First-principles data

ethylenediamine-mediated hydrolysis of the organosilicate low-k model compound Si(CH3)3–OSiH3 at its Si–O bond in aqueous medium, 3 additional explicit H₂O, etchant at 1 mol L⁻¹, associative reaction path
functional: ωB97M-V/SMD//B3LYP-D4
remark: this method missed its lab check
gas-phase electronic part of the Gibbs energy barrier at 25 °C: 40.3 kJ/mol
continuum solvation part of the Gibbs energy barrier at 25 °C: -11.5 kJ/mol
zero-point part of the Gibbs energy barrier at 25 °C: 4.7 kJ/mol
thermal enthalpy part of the Gibbs energy barrier at 25 °C: 0.0 kJ/mol
entropic (-TΔS) part of the Gibbs energy barrier at 25 °C: 53.6 kJ/mol

aqueous Si–N cleavage of the Si(NH2)2(OH)-NHSiH3 cluster model of SiN_x with water as the reactant and H3PO4 as the promoter, 3 additional explicit H₂O, etchant at 1 mol L⁻¹, associative reaction path
functional: ωB97M-V/SMD//B3LYP-D4
remark: this method missed its lab check; probably overstates the barrier, as another protonated group would leave first; ωB97M-V's Si-N barriers are far below those from measured etch rates
gas-phase electronic part of the Gibbs energy barrier at 25 °C: 218.9 kJ/mol
continuum solvation part of the Gibbs energy barrier at 25 °C: -182.3 kJ/mol
zero-point part of the Gibbs energy barrier at 25 °C: 5.3 kJ/mol
thermal enthalpy part of the Gibbs energy barrier at 25 °C: -5.1 kJ/mol
entropic (-TΔS) part of the Gibbs energy barrier at 25 °C: 10.8 kJ/mol

aqueous cleavage of the Si-O bond of Si(OH)2-O in the ring Si(OH)2O(SiH2O)4 (a cluster model of SiO2) by water, associative route in pure H₂O, 3 explicit waters in addition to the reactants
functional: ωB97M-V/SMD//B3LYP-D4
remark: this method missed its lab check
gas-phase electronic part of the Gibbs energy barrier at 25 °C: 12.0 kJ/mol
continuum solvation part of the Gibbs energy barrier at 25 °C: 0.1 kJ/mol
zero-point part of the Gibbs energy barrier at 25 °C: 14.6 kJ/mol
thermal enthalpy part of the Gibbs energy barrier at 25 °C: -5.4 kJ/mol
entropic (-TΔS) part of the Gibbs energy barrier at 25 °C: 59.1 kJ/mol

silicon nitride wet-etch step in which aqueous HF with H3PO4 breaks the Si-N bond of the model cluster Si(NH2)2F-NHSiH3, associative route in 1 M pre-associated etchant with 3 extra explicit solvent waters
functional: ωB97M-V/SMD//B3LYP-D4
remark: this method missed its lab check; probably overstates the barrier, as another protonated group would leave first; ωB97M-V's Si-N barriers are far below those from measured etch rates
gas-phase electronic part of the Gibbs energy barrier at 25 °C: 20.3 kJ/mol
continuum solvation part of the Gibbs energy barrier at 25 °C: 32.0 kJ/mol
zero-point part of the Gibbs energy barrier at 25 °C: -9.9 kJ/mol
thermal enthalpy part of the Gibbs energy barrier at 25 °C: 2.3 kJ/mol
entropic (-TΔS) part of the Gibbs energy barrier at 25 °C: -6.6 kJ/mol

the aqueous oxidation of the Si-Si bond of Si(OH)F-Si on an edge of a ten-atom cage cut from silicon and capped with H, as on a (100) face (a cluster model of silicon) by peracetic acid, 3 further explicit waters, etchant at 1 mol/L, multistep oxidation
functional: ωB97M-V/SMD//B3LYP-D4
remark: this method missed its lab check
gas-phase electronic part of the Gibbs energy barrier at 25 °C: 64.1 kJ/mol
continuum solvation part of the Gibbs energy barrier at 25 °C: -57.0 kJ/mol
zero-point part of the Gibbs energy barrier at 25 °C: 0.2 kJ/mol
thermal enthalpy part of the Gibbs energy barrier at 25 °C: -1.9 kJ/mol
entropic (-TΔS) part of the Gibbs energy barrier at 25 °C: 62.3 kJ/mol

Si-H bond oxidation by H2O2 in aqueous solution (Si cluster model Si(SiH3)3-H), 1 M etchant, +3 explicit H2O, multi-step oxidation
functional: ωB97M-V/SMD//B3LYP-D4
remark: this method missed its lab check
gas-phase electronic part of the Gibbs energy barrier at 25 °C: 103.1 kJ/mol
continuum solvation part of the Gibbs energy barrier at 25 °C: 2.9 kJ/mol
zero-point part of the Gibbs energy barrier at 25 °C: -4.0 kJ/mol
thermal enthalpy part of the Gibbs energy barrier at 25 °C: 1.3 kJ/mol
entropic (-TΔS) part of the Gibbs energy barrier at 25 °C: 48.6 kJ/mol

the aqueous cleavage of the Si-O bond of Si(OSiH3)2(NH2)-OSiH3 (a cluster model of silicon oxynitride) by HF, 3 further explicit waters, etchant at 1 mol/L, associative path
functional: ωB97M-V/SMD//B3LYP-D4
remark: this method missed its lab check; probably overstates the barrier, as another protonated group would leave first
gas-phase electronic part of the Gibbs energy barrier at 25 °C: 34.4 kJ/mol
continuum solvation part of the Gibbs energy barrier at 25 °C: 12.4 kJ/mol
zero-point part of the Gibbs energy barrier at 25 °C: -10.7 kJ/mol
thermal enthalpy part of the Gibbs energy barrier at 25 °C: -7.7 kJ/mol
entropic (-TΔS) part of the Gibbs energy barrier at 25 °C: 17.9 kJ/mol

aqueous cleavage of the Si-Ge bond of Si(OSiH3)3-GeH3 (a cluster model of SiGe under its native oxide) by water, associative route in pure H₂O, 3 explicit waters in addition to the reactants
functional: ωB97M-V/SMD//B3LYP-D4
remark: this method missed its lab check; ωB97M-V's barriers for Ge and SiGe are far above those from measured etch rates
gas-phase electronic part of the Gibbs energy barrier at 25 °C: 103.5 kJ/mol
continuum solvation part of the Gibbs energy barrier at 25 °C: -63.8 kJ/mol
zero-point part of the Gibbs energy barrier at 25 °C: 2.4 kJ/mol
thermal enthalpy part of the Gibbs energy barrier at 25 °C: -1.1 kJ/mol
entropic (-TΔS) part of the Gibbs energy barrier at 25 °C: 51.3 kJ/mol

aqueous oxidation of the Si-Si bond of Si(OH)-Si at a corner of a ten-atom cage cut from silicon and capped with H, as on a (111) face (a cluster model of silicon) by peracetic acid, 1 M etchant, +3 explicit H2O, multi-step oxidation
functional: ωB97M-V/SMD//B3LYP-D4
remark: this method missed its lab check
gas-phase electronic part of the Gibbs energy barrier at 25 °C: 19.8 kJ/mol
continuum solvation part of the Gibbs energy barrier at 25 °C: 5.0 kJ/mol
zero-point part of the Gibbs energy barrier at 25 °C: 3.6 kJ/mol
thermal enthalpy part of the Gibbs energy barrier at 25 °C: -1.9 kJ/mol
entropic (-TΔS) part of the Gibbs energy barrier at 25 °C: 62.3 kJ/mol

the aqueous cleavage of the Si-O bond of Si(OSi(OH)3)F2-OSi(OH)3 (a cluster model of SiO2) by HF with H3O⁺, 3 further explicit waters, etchant at 1 mol/L, its parts already together, associative path
functional: ωB97M-V/SMD//B3LYP-D4
remark: this method missed its lab check
gas-phase electronic part of the Gibbs energy barrier at 25 °C: -16.5 kJ/mol
continuum solvation part of the Gibbs energy barrier at 25 °C: -18.0 kJ/mol
zero-point part of the Gibbs energy barrier at 25 °C: 19.0 kJ/mol
thermal enthalpy part of the Gibbs energy barrier at 25 °C: -3.5 kJ/mol
entropic (-TΔS) part of the Gibbs energy barrier at 25 °C: 65.8 kJ/mol

aqueous cleavage of the Si-N bond of Si(NH2)3-N(SiH3)2 (a cluster model of silicon nitride) by HO2⁻ (keeping its O-O bond), 3 additional explicit H₂O, etchant at 1 mol L⁻¹, associative reaction path
functional: ωB97M-V/SMD//B3LYP-D4
remark: this method missed its lab check; ωB97M-V's Si-N barriers are far below those from measured etch rates
gas-phase electronic part of the Gibbs energy barrier at 25 °C: -69.2 kJ/mol
continuum solvation part of the Gibbs energy barrier at 25 °C: 68.6 kJ/mol
zero-point part of the Gibbs energy barrier at 25 °C: 15.2 kJ/mol
thermal enthalpy part of the Gibbs energy barrier at 25 °C: -4.7 kJ/mol
entropic (-TΔS) part of the Gibbs energy barrier at 25 °C: 63.0 kJ/mol

the aqueous cleavage of the Si-O bond of Si(OH)3-OSi(OH)3 (a cluster model of SiO2) by HF2⁻, 6 further explicit waters, etchant at 1 mol/L, associative path
functional: ωB97M-V/SMD//B3LYP-D4
remark: this method missed its lab check
gas-phase electronic part of the Gibbs energy barrier at 25 °C: -73.5 kJ/mol
continuum solvation part of the Gibbs energy barrier at 25 °C: 40.4 kJ/mol
zero-point part of the Gibbs energy barrier at 25 °C: 15.2 kJ/mol
thermal enthalpy part of the Gibbs energy barrier at 25 °C: -5.6 kJ/mol
entropic (-TΔS) part of the Gibbs energy barrier at 25 °C: 68.5 kJ/mol

aqueous oxidation of the Si-Si bond of Si(SiH3)(SnH3)(OH)-SiH3 (a cluster model of SiGeSn) by peracetic acid, 1 M etchant, +3 explicit H2O, multi-step oxidation
functional: ωB97M-V/SMD//B3LYP-D4
remark: this method missed its lab check
gas-phase electronic part of the Gibbs energy barrier at 25 °C: 75.3 kJ/mol
continuum solvation part of the Gibbs energy barrier at 25 °C: -48.3 kJ/mol
zero-point part of the Gibbs energy barrier at 25 °C: 1.0 kJ/mol
thermal enthalpy part of the Gibbs energy barrier at 25 °C: -0.5 kJ/mol
entropic (-TΔS) part of the Gibbs energy barrier at 25 °C: 57.1 kJ/mol

the aqueous cleavage of the Si-N bond of Si(NH2)3-NHSi(CH3)3 (a cluster model of SiCN) by water (helped by H3PO4), 3 further explicit waters, etchant at 1 mol/L, associative path
functional: ωB97M-V/SMD//B3LYP-D4
remark: this method missed its lab check; the vibrations don't confirm a saddle; probably overstates the barrier, as another protonated group would leave first; ωB97M-V's Si-N barriers are far below those from measured etch rates
gas-phase electronic part of the Gibbs energy barrier at 25 °C: 76.3 kJ/mol
continuum solvation part of the Gibbs energy barrier at 25 °C: 18.8 kJ/mol
zero-point part of the Gibbs energy barrier at 25 °C: -8.0 kJ/mol
thermal enthalpy part of the Gibbs energy barrier at 25 °C: -0.2 kJ/mol
entropic (-TΔS) part of the Gibbs energy barrier at 25 °C: -1.1 kJ/mol

the aqueous cleavage of the Ga-As bond of Ga(OH)2(H2O)-AsH2 (a cluster model of GaAs) by OH⁻, no further explicit waters, etchant at 1 mol/L, hydrolysis
functional: ωB97M-V/SMD//B3LYP-D4
remark: this method missed its lab check; the metal has fewer neighbors than in many solids, so may react far more easily than its film; the metal may hold too few waters; with so few waters the separated reactants lie too high, so the etchant seems too reactive; ωB97M-V's barriers on metals are below measured ones
gas-phase electronic part of the Gibbs energy barrier at 25 °C: 100.3 kJ/mol
continuum solvation part of the Gibbs energy barrier at 25 °C: -9.5 kJ/mol
zero-point part of the Gibbs energy barrier at 25 °C: -3.5 kJ/mol
thermal enthalpy part of the Gibbs energy barrier at 25 °C: -0.7 kJ/mol
entropic (-TΔS) part of the Gibbs energy barrier at 25 °C: 1.8 kJ/mol

oxidation of the Si–Si bond in the silicon cluster model SiH2(OH)-SiH3 by HO2⁻ in aqueous solution, 1 M etchant, +3 explicit H2O, multi-step oxidation
functional: ωB97M-V/SMD//B3LYP-D4
remark: this method missed its lab check
gas-phase electronic part of the Gibbs energy barrier at 25 °C: 3.7 kJ/mol
continuum solvation part of the Gibbs energy barrier at 25 °C: 20.4 kJ/mol
zero-point part of the Gibbs energy barrier at 25 °C: -1.5 kJ/mol
thermal enthalpy part of the Gibbs energy barrier at 25 °C: -2.8 kJ/mol
entropic (-TΔS) part of the Gibbs energy barrier at 25 °C: 7.9 kJ/mol

Ta–O bond cleavage in TaO(OH)2-OTaO(OH)2 (a cluster model of Ta2O5) by OH⁻ in aqueous solution, microsolvated by 3 additional H2O, c(etchant) = 1 mol/L, bond hydrolysis
functional: ωB97M-V/SMD//B3LYP-D4
remark: this method missed its lab check; the metal has fewer neighbors than in many solids, so may react far more easily than its film; the metal may hold too few waters; ωB97M-V's barriers on metals are below measured ones; forms with a further bridge, which can be much lower, were left out
gas-phase electronic part of the Gibbs energy barrier at 25 °C: 63.3 kJ/mol
continuum solvation part of the Gibbs energy barrier at 25 °C: 8.2 kJ/mol
zero-point part of the Gibbs energy barrier at 25 °C: 2.5 kJ/mol
thermal enthalpy part of the Gibbs energy barrier at 25 °C: -3.4 kJ/mol
entropic (-TΔS) part of the Gibbs energy barrier at 25 °C: 5.6 kJ/mol

breaking of the Si-N bond by OH⁻(aq) in SiN_x modeled as the cluster Si(NH2)2(OH)-NHSiH3, 1 further explicit water, etchant at 1 mol/L, associative path
functional: ωB97M-V/SMD//B3LYP-D4
remark: this method missed its lab check; with so few waters the separated reactants lie too high, so the etchant seems too reactive; ωB97M-V's Si-N barriers are far below those from measured etch rates
gas-phase electronic part of the Gibbs energy barrier at 25 °C: 54.7 kJ/mol
continuum solvation part of the Gibbs energy barrier at 25 °C: -4.6 kJ/mol
zero-point part of the Gibbs energy barrier at 25 °C: -6.7 kJ/mol
thermal enthalpy part of the Gibbs energy barrier at 25 °C: -3.5 kJ/mol
entropic (-TΔS) part of the Gibbs energy barrier at 25 °C: 9.6 kJ/mol

the aqueous cleavage of the Si-O bond of Si(OSiH3)F2-OSiH3 (a cluster model of SiO2) by HF, 3 further explicit waters, etchant at 1 mol/L, associative path
functional: ωB97M-V/SMD//B3LYP-D4
remark: this method missed its lab check
gas-phase electronic part of the Gibbs energy barrier at 25 °C: -8.7 kJ/mol
continuum solvation part of the Gibbs energy barrier at 25 °C: -9.1 kJ/mol
zero-point part of the Gibbs energy barrier at 25 °C: 6.8 kJ/mol
thermal enthalpy part of the Gibbs energy barrier at 25 °C: 1.4 kJ/mol
entropic (-TΔS) part of the Gibbs energy barrier at 25 °C: 51.7 kJ/mol

the aqueous cleavage of the Ti-N bond of Ti(NH2)3-NHTi(NH2)3 (a cluster model of a nitrogen-rich nitride of Ti) by HCl, 3 further explicit waters, etchant at 1 mol/L, its parts already together, direct path with no adduct
functional: ωB97M-V/SMD//B3LYP-D4
remark: this method missed its lab check; the metal has fewer neighbors than in many solids, so may react far more easily than its film; the metal may hold too few waters; ωB97M-V's barriers on metals are below measured ones; forms with a further bridge, which can be much lower, were left out
gas-phase electronic part of the Gibbs energy barrier at 25 °C: 3.8 kJ/mol
continuum solvation part of the Gibbs energy barrier at 25 °C: 47.3 kJ/mol
zero-point part of the Gibbs energy barrier at 25 °C: 1.0 kJ/mol
thermal enthalpy part of the Gibbs energy barrier at 25 °C: -4.3 kJ/mol
entropic (-TΔS) part of the Gibbs energy barrier at 25 °C: 9.6 kJ/mol

the aqueous cleavage of the Si-Si bond of Si(SiH3)(PH2)(OH)-SiH3 (a cluster model of silicon with phosphorus) by HF, 3 further explicit waters, etchant at 1 mol/L, associative path
functional: ωB97M-V/SMD//B3LYP-D4
remark: this method missed its lab check
gas-phase electronic part of the Gibbs energy barrier at 25 °C: 62.6 kJ/mol
continuum solvation part of the Gibbs energy barrier at 25 °C: -26.6 kJ/mol
zero-point part of the Gibbs energy barrier at 25 °C: 5.5 kJ/mol
thermal enthalpy part of the Gibbs energy barrier at 25 °C: -0.6 kJ/mol
entropic (-TΔS) part of the Gibbs energy barrier at 25 °C: 51.9 kJ/mol

the aqueous cleavage of the W-O bond of WO2(OH)-OWO2OH (a cluster model of WO3) by OH⁻, 4 further explicit waters, etchant at 1 mol/L, hydrolysis
functional: ωB97M-V/SMD//B3LYP-D4
remark: this method missed its lab check; the metal has fewer neighbors than in many solids, so may react far more easily than its film; the metal may hold too few waters; ωB97M-V's barriers on metals are below measured ones; forms with a further bridge, which can be much lower, were left out
gas-phase electronic part of the Gibbs energy barrier at 25 °C: 35.0 kJ/mol
continuum solvation part of the Gibbs energy barrier at 25 °C: 27.7 kJ/mol
zero-point part of the Gibbs energy barrier at 25 °C: -7.0 kJ/mol
thermal enthalpy part of the Gibbs energy barrier at 25 °C: -3.5 kJ/mol
entropic (-TΔS) part of the Gibbs energy barrier at 25 °C: 2.8 kJ/mol

the aqueous cleavage of the Hf-O bond of Hf(OH)2F-OHf(OH)3 (a cluster model of HfO2) by acid hydrolysis with H3O⁺, 3 further explicit waters, etchant at 1 mol/L, hydrolysis
functional: ωB97M-V/SMD//B3LYP-D4
remark: this method missed its lab check; the metal has fewer neighbors than in many solids, so may react far more easily than its film; the metal may hold too few waters; ωB97M-V's barriers on metals are below measured ones; forms with a further bridge, which can be much lower, were left out
gas-phase electronic part of the Gibbs energy barrier at 25 °C: 22.0 kJ/mol
continuum solvation part of the Gibbs energy barrier at 25 °C: 38.7 kJ/mol
zero-point part of the Gibbs energy barrier at 25 °C: 0.6 kJ/mol
thermal enthalpy part of the Gibbs energy barrier at 25 °C: -5.1 kJ/mol
entropic (-TΔS) part of the Gibbs energy barrier at 25 °C: 9.9 kJ/mol

acid attack by aqueous H3O⁺ that hydrolyzes the Si-N bond of the Si oxynitride model cluster Si(OSiH3)2(NH2)-NHSiH3, 3 additional explicit H₂O, etchant at 1 mol L⁻¹, associative reaction path
functional: ωB97M-V/SMD//B3LYP-D4
remark: this method missed its lab check; ωB97M-V's Si-N barriers are far below those from measured etch rates
gas-phase electronic part of the Gibbs energy barrier at 25 °C: -100.6 kJ/mol
continuum solvation part of the Gibbs energy barrier at 25 °C: 38.8 kJ/mol
zero-point part of the Gibbs energy barrier at 25 °C: 22.8 kJ/mol
thermal enthalpy part of the Gibbs energy barrier at 25 °C: -5.1 kJ/mol
entropic (-TΔS) part of the Gibbs energy barrier at 25 °C: 67.8 kJ/mol